DFT results

[r2SCAN+rVV10 with HSE06 band edges] monolayer In2Se3-oct stacked on monolayer HgI2: conduction-band offset (In2Se3-oct minus HgI2) = -1.46 eV
[r2SCAN+rVV10] ZnTe(110) deposited on NbRuSb(110): work of separation per unit area = 1.85 J m-2, smallest cross-interface atomic separation = 2.64 angstrom, interfacial dipole energy = -0.114 eV